Task: estimate the r2SCAN+DMFT at 600 K with a fixed double counting result for Fe₃As [Cmcm, orthorhombic] (double counting: fixed, bands: r2scan, kelvin: 600).
Answer: sensitivity of the electrical resistivity to a factor-of-ten decrease in the assumed scattering rate 3 %, thermoelectric power factor S²σ of the paramagnetic phase at 600 K from DMFT 0.3 μW/(cm K²) and electronic contribution to the thermal conductivity of the paramagnetic phase at 600 K (DMFT) 9.8 W m⁻¹ K⁻¹

Q: What does r2SCAN+DMFT at 600 K with a fixed double counting give for MnAg7 [Fm-3m] (double counting: fixed, bands: r2scan, kelvin: 600)?
A: The sensitivity of the electrical resistivity to a factor-of-ten decrease in the assumed scattering rate is 33 %, the thermoelectric power factor S²σ of the paramagnetic phase at 600 K from DMFT is 29.2 μW/(cm K²) and the electronic contribution to the thermal conductivity of the paramagnetic phase at 600 K (DMFT) is 42.9 W m⁻¹ K⁻¹.

Task: estimate the r2SCAN+DMFT at 600 K with a fixed double counting result for NaCa₃Mn₄Sn₄ [P4mm, tetragonal] (double counting: fixed, bands: r2scan, kelvin: 600).
Answer: sensitivity of the electrical resistivity to a factor-of-ten decrease in the assumed scattering rate 6 %, thermoelectric power factor S²σ of the paramagnetic phase at 600 K from DMFT 1.5 μW/(cm K²) and electronic contribution to the thermal conductivity of the paramagnetic phase at 600 K (DMFT) 2.7 W m⁻¹ K⁻¹

Task: estimate the r2SCAN+DMFT at 600 K with U = 7.6 eV, J = 1.3 eV and a fixed double counting result for DyMnNi₄ [F4̄3m, cubic] (u: 7.6, j: 1.3, double counting: fixed, bands: r2scan, kelvin: 600).
Answer: sensitivity of the electrical resistivity to a factor-of-ten decrease in the assumed scattering rate 67 %

Q: What does r2SCAN+DMFT at 600 K with a fixed double counting give for K3Ba4Mn12Ga4As16 [P-3m1] (double counting: fixed, bands: r2scan, kelvin: 600)?
A: The sensitivity of the electrical resistivity to a factor-of-ten decrease in the assumed scattering rate is 9 %, the thermoelectric power factor S²σ of the paramagnetic phase at 600 K from DMFT is 4.9 μW/(cm K²) and the electronic contribution to the thermal conductivity of the paramagnetic phase at 600 K (DMFT) is 0.7 W m⁻¹ K⁻¹.

Task: estimate the r2SCAN+DMFT at 600 K with a fixed double counting result for Ti₅V₄Fe₁₅Si₈ [F4̄3m, cubic] (double counting: fixed, bands: r2scan, kelvin: 600).
Answer: sensitivity of the electrical resistivity to a factor-of-ten decrease in the assumed scattering rate 38 % and electronic contribution to the thermal conductivity of the paramagnetic phase at 600 K (DMFT) 4.0 W m⁻¹ K⁻¹

Task: estimate the r2SCAN+DMFT at 600 K with a fixed double counting result for Na₄Ca₄Mn₈Sn₃Sb₅ [P4mm, tetragonal] (double counting: fixed, bands: r2scan, kelvin: 600).
Answer: sensitivity of the electrical resistivity to a factor-of-ten decrease in the assumed scattering rate 6 %, thermoelectric power factor S²σ of the paramagnetic phase at 600 K from DMFT 0.7 μW/(cm K²) and electronic contribution to the thermal conductivity of the paramagnetic phase at 600 K (DMFT) 1.4 W m⁻¹ K⁻¹

Q: What does r2SCAN+DMFT at 600 K with a fixed double counting give for Fe₅Co₂₄ [I4̄3m, cubic]?
A: The sensitivity of the electrical resistivity to a factor-of-ten decrease in the assumed scattering rate is 9 %, the thermoelectric power factor S²σ of the paramagnetic phase at 600 K from DMFT is 0.1 μW/(cm K²) and the electronic contribution to the thermal conductivity of the paramagnetic phase at 600 K (DMFT) is 20.7 W m⁻¹ K⁻¹.

Task: estimate the r2SCAN+DMFT at 600 K with a fixed double counting result for TiVFe₄Si₂ [R3̄m, rhombohedral] (double counting: fixed, bands: r2scan, kelvin: 600).
Answer: sensitivity of the electrical resistivity to a factor-of-ten decrease in the assumed scattering rate 68 %

Task: estimate the r2SCAN+DMFT at 600 K with a fixed double counting result for Tb₂Fe₁₇C [C2/m, monoclinic].
Answer: sensitivity of the electrical resistivity to a factor-of-ten decrease in the assumed scattering rate 5 % and electronic contribution to the thermal conductivity of the paramagnetic phase at 600 K (DMFT) 13.7 W m⁻¹ K⁻¹

Q: What does r2SCAN+DMFT at 600 K with a fixed double counting give for Co2FeGa [Fm-3m]?
A: The sensitivity of the electrical resistivity to a factor-of-ten decrease in the assumed scattering rate is 8 %, the thermoelectric power factor S²σ of the paramagnetic phase at 600 K from DMFT is 1.6 μW/(cm K²) and the electronic contribution to the thermal conductivity of the paramagnetic phase at 600 K (DMFT) is 9.0 W m⁻¹ K⁻¹.

Task: estimate the r2SCAN+DMFT at 600 K result for CoMoN₂ [P6₃/mmc, hexagonal] (double counting: following, bands: r2scan, kelvin: 600).
Answer: sensitivity of the electrical resistivity to a factor-of-ten decrease in the assumed scattering rate 48 %

Task: estimate the r2SCAN+DMFT at 600 K with a fixed double counting result for MgFe₂As₂ [P4̄m2, tetragonal] (double counting: fixed, bands: r2scan, kelvin: 600).
Answer: sensitivity of the electrical resistivity to a factor-of-ten decrease in the assumed scattering rate 5 % and electronic contribution to the thermal conductivity of the paramagnetic phase at 600 K (DMFT) 4.5 W m⁻¹ K⁻¹

Task: estimate the r2SCAN+DMFT at 600 K with a fixed double counting result for KBa3Mn6Ga2As8 [P-3m1] (double counting: fixed, bands: r2scan, kelvin: 600).
Answer: sensitivity of the electrical resistivity to a factor-of-ten decrease in the assumed scattering rate 18 %, thermoelectric power factor S²σ of the paramagnetic phase at 600 K from DMFT 7.5 μW/(cm K²) and electronic contribution to the thermal conductivity of the paramagnetic phase at 600 K (DMFT) 1.3 W m⁻¹ K⁻¹

Task: estimate the r2SCAN+DMFT at 600 K with U = 9 eV and a fixed double counting result for Fe₄AsTe₃ [P4̄3m, cubic] (u: 9.0, double counting: fixed, bands: r2scan, kelvin: 600).
Answer: sensitivity of the electrical resistivity to a factor-of-ten decrease in the assumed scattering rate 2 %, thermoelectric power factor S²σ of the paramagnetic phase at 600 K from DMFT 0.0 μW/(cm K²) and electronic contribution to the thermal conductivity of the paramagnetic phase at 600 K (DMFT) 4.7 W m⁻¹ K⁻¹

Q: What does r2SCAN+DMFT at 600 K give for Ba₂Ru₃O₉ [I23, cubic] (double counting: following, bands: r2scan, kelvin: 600)?
A: The sensitivity of the electrical resistivity to a factor-of-ten decrease in the assumed scattering rate is 13 % and the electronic contribution to the thermal conductivity of the paramagnetic phase at 600 K (DMFT) is 3.2 W m⁻¹ K⁻¹.